K₂NaGeF₈ (P-1, #2)
functional: r²SCAN
mean net atomic charge of K from Bader analysis: 0.91 e
mean net atomic charge of Na from Bader analysis: 0.92 e
mean net atomic charge of Ge from Bader analysis: 2.79 e
mean net atomic charge of F from Bader analysis: -0.69 e

Np3HfZr2N6 (C2/m)
functional: r²SCAN
Fermi-level DOS projected onto Np 6d orbitals (per eV per Np atom): 0.26
Fermi-level DOS projected onto Np 5f orbitals (per eV per Np atom): 1.04
Fermi-level DOS projected onto Hf 5d orbitals (per eV per Hf atom): 0.25
Fermi-level DOS projected onto Zr 4d orbitals (per eV per Zr atom): 0.28
Fermi-level DOS projected onto N 2p orbitals (per eV per N atom): 0.054

PdCuZnIn (F-43m, #216)
functional: r²SCAN
heat of formation: -0.28 eV/atom

La₄AuSn (P2₁/m, #11)
functional: r²SCAN
cell volume per atom: 31.4 Å³ per atom

PrRh₂Si₂ (I4/mmm, #139)
functional: r²SCAN
heat of formation: -1.14 eV/atom

Y₂CrTiO₆ (P2₁/c, #14)
functional: r²SCAN+U
Weiss constant θ: -21 K

Na2Fe2Cl7 (P21)
functional: r²SCAN+U+rVV10
TC: 26 K
molecular-field ordering temperature: 86 K
Weiss constant θ: -89 K
spin wave (SW) bandwidth WSW: 11 meV
spin-wave stiffness coefficient: 171 meV Å²
exchange stiffness constant Aex: 0.23 pJ/m

Ag3TcCl7 (Cm)
functional: r²SCAN+rVV10
conduction-band effective mass along b: 5.7 m_e
effective electron mass m*e (∥ [10−1]): 6.4 m_e
me* (17° from [101]): 7.6 m_e

Sr₄LaO(BO₃)₃ (Cm, #8)
functional: r²SCAN
bandgap (r2SCAN, SOC not included): 4.62 eV

LiCrMo₂O₈ (P-1, #2)
functional: r²SCAN+U shifted to the HSE06 gap
E_onset (direct absorption, α = 1/μm): 3.97 eV
calculated absorption threshold measured from the band-gap energy: 0.01 eV
E_onset (direct absorption, α = 10/μm): 4.62 eV
coefficient of direct absorption for 589 nm light: 0.00 per μm
photovoltaic efficiency limit of a 0.5 μm film from direct optical transitions: 0.0 %

K2Mn(SO4)2·2H2O (P-1)
functional: r²SCAN+U shifted to the HSE06 gap
refractive index at 589 nm in a direction 10° from the b axis: 1.56
refractive index at 589 nm in a direction 35° from the a axis: 1.58
index of refraction at 589 nm for light polarized 16° from the c-axis: 1.58

Sr₃Ir₇Zn₂ (R-3m, #166)
functional: r²SCAN
slope of ln(magnetic moment) vs. ln(volume): 6.69
inverse volume compressibility: 161 GPa

Fe₅Si (Cmmm, #65)
functional: r²SCAN
heat of formation: -0.13 eV/atom

Ca₃Ni₈Ga (R3m, #160)
functional: r²SCAN
Bader volume averaged over Ca sites: 12.0 Å3
Bader volume averaged over Ni sites: 14.8 Å3
Bader volume averaged over Ga sites: 16.2 Å3

C₉H₆N₂O (P-1, #2)
functional: r²SCAN+rVV10
mean net atomic charge of C from Bader analysis: 0.34 e
mean net atomic charge of H from Bader analysis: 0.11 e
mean net atomic charge of O from Bader analysis: -1.14 e
mean net atomic charge of N from Bader analysis: -1.29 e

Ce₂CoTiS₅ (Cmc2₁, #36)
functional: r²SCAN
electron effective mass along a: 2.2 m_e
electron effective mass along c: 4.9 m_e
conduction-band effective mass along b: 14 m_e

GdYbCd₂ (Fm-3m, #225)
functional: r²SCAN
absorptive part of the interband relative permittivity at 0.5 eV: 86
absorptive part of the interband relative permittivity at 0.75 eV: 36
absorptive part of the interband relative permittivity at 1 eV: 29
absorptive part of the interband relative permittivity at 1.25 eV: 19
absorptive part of the interband relative permittivity at 1.5 eV: 16
absorptive part of the interband relative permittivity at 2 eV: 15

CrVO₂Cl₂ (Pmm2, #25)
functional: r²SCAN+U+rVV10
effective mass of holes within the layers: 4.2 m_e
density of states effective mass of holes: 9.8 m_e
hole effective density of states (Nv) at 300 K: 7.7e+20 cm⁻³
VB1–VB2 splitting in the spin channel of the VBM: 0.00 eV
energy distance to the opposite-spin VBM: 0.05 eV

ScIrGa3 (Pm-3m)
functional: r²SCAN
mean net atomic charge of Sc from Bader analysis: 1.51 e
mean net atomic charge of Ir from Bader analysis: -1.59 e
mean net atomic charge of Ga from Bader analysis: 0.03 e

GaCrWO₆ (P4₂nm, #102)
functional: r²SCAN+U shifted to the HSE06 gap
E_onset (direct absorption, α = 1/μm): 3.25 eV
calculated absorption threshold measured from the band-gap energy: 0.21 eV
E_onset (direct absorption, α = 10/μm): 4.00 eV
coefficient of direct absorption for 589 nm light: 0.00 per μm
photovoltaic efficiency limit of a 0.5 μm film from direct optical transitions: 2.8 %

cubic Laves phase NdPt₂
functional: r²SCAN
mean net atomic charge of Nd from Bader analysis: 1.59 e
mean net atomic charge of Pt from Bader analysis: -0.80 e

Na3Mo(PO4)2 (P-3m1)
functional: r²SCAN+U
Weiss constant θ: -78 K

Sr₄Ta₂O₉ (P-3c1, #165)
functional: r²SCAN
convex hull distance ΔE_hull: 42 meV per atom
atomization energy per atom: 6.48 eV/atom
crystallographic density Dx: 6.21 g/cc
SOC-corrected formation energy: -3.232 eV/atom

Ga₂SnBi₂ (I4/mmm, #139)
functional: r²SCAN+rVV10
Ga–Ga nearest-neighbor distance: 2.73 angstrom
nearest-neighbour Ga–Bi distance: 3.16 angstrom
nearest-neighbour Sn–Bi distance: 3.28 angstrom